Simulation summary

Q: What does a collision-limit estimate on CCSD(T)//PBE0-D3(BJ) give for the gas-phase reaction PbCl3 → PbCl2 + Cl (remark: not checked against measurements)?
A: The log10 of the upper limit to the high-pressure-limit rate constant (s⁻¹) at 200 °C is 6.3, the log10 of the upper limit to the high-pressure-limit rate constant (s⁻¹) at 300 °C is 8.0 and the log10 of the upper limit to the high-pressure-limit rate constant (s⁻¹) at 400 °C is 9.3.

Q: What does LAK give for Si on Hf's site in a stack of amorphous HfO2 and amorphous SiO2 between TiN(001) electrodes with 1.7 more O per nm² (3.4 Å from the electrode's outer plane at interface 1 (with the amorphous HfO2), in the amorphous HfO2, at a site bonded to 1 N + 6 O, 8.6×10¹³ per cm²) (remark: one site in one model; not checked against measurements)?
A: The defect formation energy at the electrode's Fermi energy, with chemical potentials taken from Si and hcp Hf is 3.19 eV.

Task: estimate the r²SCAN ΔSCF result for C on O's site in MgO in Fm-3m (charge -2, atom: Mg with 1 C at 2.05 Å and 5 O at 2.16 to 2.19 Å, 2.1 Å from the defect) (remark: such values missed their lab check, which had only other elements; the frozen core may make Mg's shifts 10 to 20% too large).
Answer: Mg 2p core-level binding energy shift from the defect-free crystal -2.10 eV, Mg 2p initial-state CLS vs. defect-free bulk -1.83 eV and final-state term of the Mg 2p CLS (referenced to the defect-free bulk) -0.27 eV

Q: What does r²SCAN+rVV10//rev-vdW-DF2 give for MoO(NH2)Cl3* → MoO(HCl)(NH)Cl2* on the Mo/N-terminated β-Mo2N(001) surface (remark: the same calculation in rev-vdW-DF2 missed its lab check; only an estimate, as no saddle converged)?
A: The forward activation barrier from the adsorbed reactant is 1.56 eV.

Q: What does harmonic transition-state theory on optB88-vdW//rev-vdW-DF2 give for the reaction MoF5* → MoF4* + F* on Mo(110) precovered with 23.2 B per nm² (1.12 nm² cell) (remark: the same calculation in rev-vdW-DF2 missed its lab check on clean surfaces' barriers; the saddle has no imaginary mode on a rigid slab)?
A: The log10 of the reactive sticking probability at 300 °C is 0.0.

Q: What does PBEsol + Landauer transport give for P at the Σ5 (210)[001] symmetric tilt grain boundary in fcc Cu (substituting for Cu, 7.0 solute atoms per nm²) (remark: the same calculation in r2SCAN missed its lab check on pure metals' clean boundaries; the solute changed the boundary's structure; may not be converged)?
A: The solute-induced increase in specific grain boundary resistance is 0.623 fΩ m², the specific resistance (resistance × area) is 0.762 fΩ m², the electron reflection coefficient R (mean) is 46.9 % and the Landauer conductance divided by cross-sectional area is 0.6156 ×10¹⁵ S/m².

Q: What does RPBE//rev-vdW-DF2 give for the reaction Co(CH3CH(CH2)CH3)Cl* + H* → CoCl* + CH3CH(CH3)CH3* on Al/Co-terminated CoAl(110) (remark: the program warned about an electronic state)?
A: The ΔE‡ from the separately adsorbed reactants is 0.45 eV.

Q: What does r2SCAN give for a Zn atom (bonded to 6 O at 2.03 to 2.37 Å) in a-InGaZnO4 (cooling rate 270 K/ps) (undefected host, quenched structure no. 4) (remark: such values missed their lab check; a learned potential made the glass)?
A: The nuclear quadrupole coupling constant C_Q of ⁶⁷Zn is 11.6 MHz and the η_Q is 0.70.